## scandium chloride (ScCl3) (space group R-3)
optB88-vdW//rev-vdW-DF2 results
remark: not checked against measurements; has imaginary modes
harmonic enthalpy of formation at 298 K (from solid Sc and Cl2 gas at 1 bar): -2.393 eV/atom

## hafnium phosphide (Hf2P) (space group Pnnm)
RPBE//rev-vdW-DF2 results
remark: not checked against measurements
harmonic enthalpy of formation at 298 K (from solid Hf and black phosphorus): -0.982 eV/atom

## Hf2Zn intermetallic (space group I4/mmm)
optB88-vdW//rev-vdW-DF2 results
remark: not checked against measurements
harmonic enthalpy of formation at 298 K: -0.175 eV/atom

## hafnium phosphide (Hf3P2) (space group Pnma)
RPBE//rev-vdW-DF2 results
remark: not checked against measurements
harmonic enthalpy of formation at 298 K (from solid Hf and black phosphorus): -1.130 eV/atom

## niobium oxide (Nb4O5) (space group P42/nmc)
RPBE//rev-vdW-DF2 results
remark: not checked against measurements; open d shells are described poorly without a U
harmonic enthalpy of formation at 298 K (from solid Nb and O2 gas at 1 bar): -1.962 eV/atom

## scandium phosphide (Sc3P2) (space group Pnma)
rev-vdW-DF2 results
remark: not checked against measurements
harmonic enthalpy of formation at 298 K (from solid Sc and black phosphorus): -1.350 eV/atom

## titanium oxide (Ti3O5) (space group C2/m)
rev-vdW-DF2 results
remark: not checked against measurements
harmonic enthalpy of formation at 298 K (from solid Ti and O2 gas at 1 bar): -3.124 eV/atom

## delta-MoN (space group P63mc)
RPBE//rev-vdW-DF2 results
remark: not checked against measurements
harmonic enthalpy of formation at 298 K (from solid Mo and N2 gas at 1 bar): -0.223 eV/atom

## wurtzite CuH
RPBE//rev-vdW-DF2 results
remark: not checked against measurements
harmonic enthalpy of formation at 298 K (from solid Cu and H2 gas at 1 bar): 0.202 eV/atom

## zirconium phosphide (Zr7P4) (space group C2/m)
RPBE//rev-vdW-DF2 results
remark: not checked against measurements
harmonic enthalpy of formation at 298 K (from solid Zr and black phosphorus): -1.177 eV/atom

## vanadium oxide (V8O) (space group P42/mnm)
rev-vdW-DF2 results
remark: not checked against measurements; open d shells are described poorly without a U
harmonic enthalpy of formation at 298 K (from solid V and O2 gas at 1 bar): -0.518 eV/atom

## Co2Al5 (space group P63/mmc)
RPBE//rev-vdW-DF2 results
harmonic enthalpy of formation at 298 K: -0.429 eV/atom

## Ni2H (space group P-3m1)
optB88-vdW//rev-vdW-DF2 results
remark: not checked against measurements
harmonic enthalpy of formation at 298 K (from solid Ni and H2 gas at 1 bar): 0.019 eV/atom

## titanium silicide (Ti3Si) (space group P42/n)
RPBE//rev-vdW-DF2 results
harmonic enthalpy of formation at 298 K: -0.493 eV/atom

## ZrZn22 intermetallic (space group Fd-3m)
rev-vdW-DF2 results
remark: not checked against measurements
harmonic enthalpy of formation at 298 K: -0.063 eV/atom

## ruthenium silicide (Ru4Si3) (space group Pnma)
rev-vdW-DF2 results
harmonic enthalpy of formation at 298 K: -0.491 eV/atom

## titanium phosphide (TiP2) (space group Pnma)
rev-vdW-DF2 results
remark: not checked against measurements
harmonic enthalpy of formation at 298 K (from solid Ti and black phosphorus): -0.881 eV/atom

## FeB-type TiB
optB88-vdW//rev-vdW-DF2 results
remark: not checked against measurements
harmonic enthalpy of formation at 298 K: -0.838 eV/atom

## niobium nitride (Nb4N5) (space group I4/m)
rev-vdW-DF2 results
remark: not checked against measurements
harmonic enthalpy of formation at 298 K (from solid Nb and N2 gas at 1 bar): -1.206 eV/atom

## tantalum iodide (TaI4) (space group P-1)
r2SCAN+rVV10//rev-vdW-DF2 results
remark: not checked against measurements
harmonic enthalpy of formation at 298 K (from solid Ta and I2 gas at 1 bar): -0.828 eV/atom

## B1 HfN
rev-vdW-DF2 results
remark: not checked against measurements
harmonic enthalpy of formation at 298 K (from solid Hf and N2 gas at 1 bar): -1.852 eV/atom

## WOF4 (space group I4)
RPBE//rev-vdW-DF2 results
remark: not checked against measurements; has imaginary modes
harmonic enthalpy of formation at 298 K (from solid W and O2 gas at 1 bar and F2 gas at 1 bar): -2.507 eV/atom

## copper oxide (CuO) (space group P42/mmc)
rev-vdW-DF2 results
remark: not checked against measurements; open d shells are described poorly without a U
harmonic enthalpy of formation at 298 K (from solid Cu and O2 gas at 1 bar): -0.678 eV/atom

## α-ZnP2
rev-vdW-DF2 results
remark: not checked against measurements
harmonic enthalpy of formation at 298 K (from solid Zn and black phosphorus): -0.248 eV/atom

## WOI3 (space group Pnnm)
RPBE//rev-vdW-DF2 results
remark: not checked against measurements; open d shells are described poorly without a U
harmonic enthalpy of formation at 298 K (from solid W and O2 gas at 1 bar and I2 gas at 1 bar): -0.594 eV/atom

## MoO2Br2 (space group Cc)
r2SCAN+rVV10//rev-vdW-DF2 results
remark: not checked against measurements; has imaginary modes
harmonic enthalpy of formation at 298 K (from solid Mo and O2 gas at 1 bar and Br2 gas at 1 bar): -1.529 eV/atom

## Ta3N5 (space group Cmcm)
optB88-vdW//rev-vdW-DF2 results
remark: not checked against measurements
harmonic enthalpy of formation at 298 K (from solid Ta and N2 gas at 1 bar): -1.231 eV/atom

## hafnium phosphide (Hf3P) (space group P42/n)
rev-vdW-DF2 results
remark: not checked against measurements
harmonic enthalpy of formation at 298 K (from solid Hf and black phosphorus): -0.807 eV/atom

## brookite (TiO2)
RPBE//rev-vdW-DF2 results
remark: not checked against measurements
harmonic enthalpy of formation at 298 K (from solid Ti and O2 gas at 1 bar): -2.833 eV/atom

## B6C (space group Cmcm)
optB88-vdW//rev-vdW-DF2 results
remark: not checked against measurements
harmonic enthalpy of formation at 298 K: -0.063 eV/atom

## rutile-type RuO2
r2SCAN+rVV10//rev-vdW-DF2 results
remark: not checked against measurements; open d shells are described poorly without a U
harmonic enthalpy of formation at 298 K (from solid Ru and O2 gas at 1 bar): -1.230 eV/atom

## tungsten iodide (WI2) (space group Cmce)
optB88-vdW//rev-vdW-DF2 results
remark: not checked against measurements
harmonic enthalpy of formation at 298 K (from solid W and I2 gas at 1 bar): -0.472 eV/atom